Formula, Space group, Case, Theory, Remark, Result
elementary step (CH3)3CNH2* → CH3C(CH2)(CH3)NH2* + H* on the Ru(0001) surface precovered by 1.9 chd nm⁻², -, "1.59 nm² cell, chd: 1,3-cyclohexadiene", harmonic transition-state theory on r²SCAN+rVV10//rev-vdW-DF2, "the same calculation in rev-vdW-DF2 missed its lab check on clean surfaces' barriers; may be too fast, as any rise to the separated fragments isn't counted", "200 °C forward rate constant, log10(k/s⁻¹) 6.5; 300 °C forward rate constant, log10(k/s⁻¹) 7.5; 400 °C forward rate constant, log10(k/s⁻¹) 8.3"
Ge, -, "sulfur-carbon pair (S_Ge–C_Ge), total spin moment of 1 μB in the +1 charge state and 0 μB in the 0 charge state", r²SCAN + one-dimensional multiphonon theory with HSE06 coupling, "other routes probably dominate; such values missed their lab check badly, and real capture can be far faster", direct MPE electron capture cross section at room temperature (initial charge +1) 4.9e-17 cm²
GaN, -, "manganese-indium pair (Mn_Ga–In_Ga), charge -1, spin 5/2, about Cs symmetry, nucleus: Ga with 4 N at 1.89 to 1.96 Å, 3.24 Å from the atom with the most spin, mean of 2 alike", DD-PBE0 on HSE06 geometries, -, e²qQ/h for ⁶⁹Ga -13.4 MHz; Voronoi atomic spin population ρ 0.011 electrons
AlN, -, "zirconium-silicon pair (Zr_Al–Si_Al), charge 0, spin 1, about C1 symmetry, nucleus: Al with 4 N at 1.84 to 1.91 Å, 3.19 Å from the atom with the most spin", PBEsol on HSE06 geometries, "the sign means little, as η is near 1", ²⁷Al CQ 3.11 MHz
monoclinic ZrO2, P21/c, "Cl on O's site next to La on Zr's site, charge +1, spin 1/2, on the O site with 3 Zr at a mean 2.09 Å, about C1 symmetry, nucleus: La with 6 O at 2.25 to 2.46 Å and 1 Cl at 2.84 Å, part of the defect, 3.75 Å from the atom with the most spin", r²SCAN on HSE06 geometries, this charge is never the stable one; the isotropic part lacks core polarization, isotropic part of the ¹³⁹La hyperfine tensor -1.15 MHz; b(¹³⁹La) (A∥ = a_iso + 2b) -0.36 MHz
a bilayer of WSSe (S-W-Se from the bottom) on WSSe (Se-W-S from the bottom) sliding from AbA BcB to AbA CaC stacking, -, "under a vertical pressure of 1 GPa, sites lettered from the bottom, anions in capitals", r²SCAN+rVV10, not checked against measurements, peak interlayer shear stress τ_max 627 MPa; 2D elastic tensor component C11 of one layer 145.4 N/m; 2D elastic tensor component C12 of one layer 30.0 N/m
"Fe-substituted 2H-WS2 (P63/mmc, 4.17% of W replaced, N_Fe = 7.7×10²⁰ cm⁻³)", -, "bulk layered crystal, ordered array of neutral dopants, lattice fixed at undoped r2SCAN+rVV10, site symmetry -6m2, no SOC", r²SCAN on r²SCAN+rVV10 geometries, "not checked against measurements; another form is close in energy, and other methods may prefer it", conduction valley energy at k = K + 0.25(H − K) relative to the CBM in the undoped host 0.169 eV
diffusion of the interstitial B in bulk RuAl, -, -, RPBE, the same calculation in r2SCAN missed its lab check, migration energy barrier 1.30 eV
gaseous RhOI2, -, name: diiodooxorhodium, PBE0-D3(BJ)//ωB97X-D3(BJ), "not checked against measurements; this method's vertical and adiabatic electronic energies are in an impossible order, so at least one is poor", VIE 9.08 eV; IE_ad (rearranged cation structure) 9.40 eV
reaction MoO2(acac)2* → MoO2(acac)* + acac* on Mo(110) precovered with 9.1 CO per nm², -, "1.75 nm² cell, acac: acetylacetonate", rev-vdW-DF2, DFT didn't follow the whole path, "molybdenum-oxygen distance in the activated complex (bond being broken) 2.13 Å; ν‡ (magnitude of the imaginary frequency, fixed slab) 89 cm-1; net QTAIM charge on the adsorbate in the transition state -1.69 e; ZPE(TS) − ZPE(reactant state) -0.10 eV"
m-HfO2, -, "vacancy-barium pair (Vac_O–Ba_Hf), O sublattice position coordinated by 3 Hf atoms, mean separation 2.08 Å, total spin magnetization 0 μB (charge state -2), 1 μB (charge state -3)", DFT-HSE06, "from an extrapolated curve; such barriers missed their lab check, and real ones can be far lower", Marcus barrier for electron capture in charge state -2 0.15 eV
bare Pd(111) surface, -, "ordered monolayer of the amine C6H7N (R-NH2 → RNH2*, R = phenyl), 5.09 molecules/nm², 2 per cell", rev-vdW-DF2, "this kind of calculation missed its lab check; r2SCAN+rVV10's magnetism here may be an artefact; not every molecule is bonded to the surface; without spin, though the layer may be magnetic", "height of the monolayer's topmost atom above that of the uncoated surface, excluding hydrogen atoms 6.0 Å"
O diffusion along the coincidence interface of Ru(0001) with TiN(001), -, "matched at 16:11 surface cells, rotated by 4.3°, TiN strained by 3.1% and -0.2%", DFT-PBEsol, the same calculation in r2SCAN missed its lab check; an idealized interface, O interstitial migration barrier along [2-1-10] 1.56 eV; O interstitial migration barrier along [01-10] 1.56 eV
a-Y2O3, -, "reaction Y-O + NH3 → Y-NH2 + H-O of one molecule with one Y-O bond, for one 2.21 Å Y–O linkage taken as typical, its attacked Y having 6 bonds to O and its outgoing O bridging 4 Y at 94°, 106° and 132° to the linkage", r²SCAN+rVV10, not checked against measurements; a learned potential made the glass; other bonds change too; the search is unsure in glasses with a metal; includes a lasting rearrangement of the glass, energy of the pre-reaction complex relative to the gas-phase molecule and the bare glass 0.82 eV
reaction Cu(hfac)(vtms)* → Cu(vtms)* + hfac* on Al-terminated θ-CuAl2(001) precovered with 1.6 hfac per nm², -, "1.83 nm² cell, hfac: hexafluoroacetylacetonate, vtms: vinyltrimethylsilane, SiC5H12", harmonic transition-state theory on RPBE//rev-vdW-DF2, "the surface itself rearranges; the layer rearranges into a higher form than its reference, and a lower one may exist; may be too fast, as any rise to the separated fragments isn't counted; the reactant is unbound in this method, so this means little", "200 °C forward rate constant, log10(k/s⁻¹) 3.3; 300 °C forward rate constant, log10(k/s⁻¹) 5.0; 400 °C forward rate constant, log10(k/s⁻¹) 6.3"
bare anatase TiO2(101), -, "band of the Ti-O stretch of O bonded to Hf and two Ti (mixed with the symmetric Hf-O stretch of O bonded to Hf and two Ti; one mode per cell) at the reacting site after the step HfCl4 → HfCl3* + Cl*, simulation cell of 1.2 nm²", r²SCAN+rVV10, not checked against measurements; the product may have lower forms, out-of-plane IR intensity per cell 150 km/mol
clean (100) surface of TiN, -, "surface Ti atom (bonded to 5 N, and to Cl of the adsorbate; level with the adsorbate-free surface's top heavy atom; one of 3 alike) beside intact adsorbed MoOCl4, adsorbate coverage of 0.86 per nm²", PBEsol ΔSCF on r²SCAN+rVV10 geometries, "its lab check passed, but had no case like this; partly dissociated, with a bond stretched by over 18%; may be in another magnetic state; may include a change of magnetic state", Ti 2p3/2 CLS relative to the substrate component 0.03 eV
single-layer MoS2 loaded with 11.5 nm⁻² of added O, -, "recoil ejection of SO2 from the surface, outward normal recoil of the entire SO2 group, E = 2.747 eV (2 S-O bonds to the substrate, S depth 3.55 Å from the topmost atom), 1.40 nm² lateral cell, 0 K, 1 trajectory, ejected fragment = kicked atoms + ligands carried along − any that split off", r²SCAN molecular dynamics, "may be off, as the trajectory didn't conserve energy well", restoring force on the departing fragment at 20.04 fs 3.04 eV/Å; restoring force on the departing fragment at 50.04 fs 1.13 eV/Å; restoring force on the departing fragment at 98.04 fs 0.87 eV/Å; restoring force on the departing fragment at 161.04 fs 0.92 eV/Å; restoring force on the departing fragment at 227.04 fs 0.88 eV/Å; restoring force on the departing fragment at 302.03 fs 0.58 eV/Å
reaction Co(Me-amd)2* → Co(CH3NC(CH3)NCH2)(Me-amd)* + H* on Co/Si-terminated CoSi(100) precovered with 5.1 CH3 per nm², -, "1.56 nm² cell, Me-amd: N,N'-dimethylacetamidinate", rev-vdW-DF2, -, "carbon-hydrogen distance in the activated complex (bond being broken) 1.74 Å; ν‡ (magnitude of the imaginary frequency, fixed slab) 616 cm-1; net QTAIM charge on the adsorbate in the transition state -1.01 e; ZPE(TS) − ZPE(reactant state) -0.19 eV"
SiH2(NHtBu)2 adsorbed on bare β-Ga2O3(010), -, "molecular adsorption, coverage 0.49 nm⁻²", HSE06-D3//r²SCAN+rVV10, "not checked against measurements; the surface is metastable, as it has a lower form; at best metastable, as a reacted form is lower in r2SCAN+rVV10; a bond of the surface opens", adsorption energy (negative if bound) -3.58 eV
α-quartz GeO2, -, "fluorine-aluminum pair (F_O–Al_Ge), charge -1, spin 1/2, about C1 symmetry, nucleus: O with 2 Ge at 1.73 to 1.79 Å, 1.79 Å from the atom with the most spin, the higher in isotropic coupling's size of 2 such", PBEsol on HSE06 geometries, this charge is never the stable one, a_iso(¹⁷O) -91.5 MHz; anisotropic part b of the ¹⁷O hyperfine interaction (A∥ = a_iso + 2b) -20.9 MHz; ¹⁷O quadrupole coupling constant -6.42 MHz; Voronoi atomic spin population ρ 0.135 electrons
bixbyite In2O3, Ia-3, "fluorine-hafnium pair (F_i–Hf_In), charge +1, spin 1/2, on the In site with 6 O at a mean 2.19 Å, about C1 symmetry, nucleus: In with 6 O at 2.11 to 2.24 Å, 4.61 Å from the atom with the most spin", DD-PBE0 on HSE06 geometries, "a lower, rearranged state exists; the isotropic part lacks core polarization", isotropic hyperfine coupling constant a_iso for ¹¹⁵In -24.8 MHz; anisotropic ¹¹⁵In hyperfine interaction constant b (A∥ = a + 2b) 1.36 MHz
amorphous InGaZnO_x (In/Ga/Zn molar ratio 2/3/1), -, "In atom (bonded to 6 O; 3.82 Å from the defect) at an O vacancy holding two H (charge +2; as one H on metal and a hydroxyl; the missing O was bonded to 1 In, 2 Ga and 1 Zn; nearest metals Ga at 1.8 Å, Ga at 2.3 Å, In at 2.4 Å, Zn at 2.8 Å and Ga at 3.4 Å)", DFT-r2SCAN, "not checked against measurements; a learned potential made the glass; without the cell's charged background, about 0.2 eV higher per unit of positive charge; with the core hole its sign may differ", initial-state In 1s binding energy relative to the average for indium in the defect-free film -0.53 eV; initial-state indium 1s core-electron binding energy minus that of the same atom without the defect 0.00 eV
α-cristobalite SiO2(101) with 4.9 single silanols per nm², -, "reaction O-WF5* + H2Se → O-WF4(SeH)* + HF (co-reactant's ligand exchange; following O-H* + WF6 → O-WF5* + HF; the grafted W is bonded to one O of the surface), 1.63 nm² cell", r²SCAN+rVV10, so low a frequency is only rough, transition-state ν_imag (lower bound) 124 cm-1
La-doped HfO2/SiO2 bilayer on the Si(001) substrate, -, added P atom (bonded to 1 O at 1.65 Å and 2 Si at 2.33 Å; 0.3 Å into the Si from the Si/SiO2 interface at the channel's lower face) at a Si dangling bond (backed by two Si and one O) with P in place of the Si (charge 0; 0.3 Å into the Si from the Si/SiO2 interface at the channel's lower face) in a stack, r²SCAN ΔSCF on HSE06 geometries, atoms' shifts narrowly missed their lab check; one small model of the interface, "P 2p3/2 BE (vs. Si VBM, calibrated to one measured peak) 129.81 eV"
a-In-Ga-O (cation ratio In:Ga = 2:1), -, "O atom (neighbours Ga at 1.99 Å (which has 4 O), In at 2.16 Å (5 O), In at 2.20 Å (5 O), In at 2.28 Å (4 O); 3.99 Å from the defect) at an O vacancy (charge 0; the missing O was bonded to 3 In; nearest metals In at 1.7 Å, In at 2.0 Å, In at 2.2 Å, In at 3.2 Å and In at 3.3 Å)", HSE06 on r²SCAN geometries, such values missed their lab check; a learned potential made the glass, ¹⁷O QCC (C_Q) -3.73 MHz; EFG tensor asymmetry 0.59
HfSiO4, I41/amd, "silicon-aluminum pair (Si_Hf–Al_Si), charge 0, spin 1/2, about C1 symmetry, nucleus: Si with 4 O at 1.57 to 1.64 Å, 2.77 Å from the atom with the most spin", r²SCAN on HSE06 geometries, "a lower, rearranged state exists", Voronoi atomic spin population ρ -0.004 electrons
(2×1) dimer reconstruction of silicon (100) bearing one chemisorbed hydrogen atom on each dimer atom, -, "reaction Si-H* + La(iPrCp)3 → Si-La(iPrCp)2* + iPrCpH (ligand exchange on a hydrogen-ended surface), simulation cell of area 1.18 nm²", RPBE//r²SCAN+rVV10, not checked against measurements, effective barrier with desorption included (largest climb from any state to a later one along the reaction path) 2.28 eV
near-interfacial oxygen vacancy in the Al2O3/Ge(001) system, -, "0.4 Å into the amorphous Al2O3 from interface 1, the upper (001) face of Ge against Al2O3, total charge +1, reaction: H in the O vacancy → the vacancy + H on a nearby anion", DFT-r2SCAN, one path at one site in one model; an end point may not be fully relaxed; may include a change elsewhere in the stack; the products have a lower arrangement; HSE06 and r2SCAN have different tops; not checked against measurements, "back-reaction barrier, Eb,rev 1.27 eV"
near-interface O vacancy in SiO2/4H-SiC(1-100), -, "2.0 Å from interface 1 in a-SiO2, coordinated by 2 Si", DFT-r2SCAN, one site in one model; shallow levels aren't counted; a nearby site is lower; a lower state of another sort isn't counted, charge state stable throughout the bandgap of 4H-SiC 0.00 e
"free-standing Hf0.5Zr0.5O2 slab (parent phase: polar orthorhombic Pca21, orientation: (001), cation layers: 6)", -, "P ∥ c, Hf/Zr layer-ordered, 1×2 supercell, passivated by 2 OH⁻ on the +P face and 2 H⁺ on the −P face, 1 Ca_Hf + 1 V_O per 53 Å², dopants in the central layers", LDA on r²SCAN+rVV10 geometries, not checked against measurements; includes a rearrangement of a face, E_sol per Ca (rocksalt CaO → monoclinic HfO2) 0.106 eV per Ca
aqueous-phase deprotonation step [B(C2O4)(OH)(H2O)] → [B(C2O4)(OH)2]⁻ + H⁺, -, "ligand, in any protonation state: oxalate", r²SCAN-D4/SMD//B3LYP-D4 with no outer waters and a literature proton hydration energy, the same calculation in ωB97M-V/SMD missed its lab check; the method's mean absolute error on like measurements is 4.0 log units, pK_a at 25 °C -6.0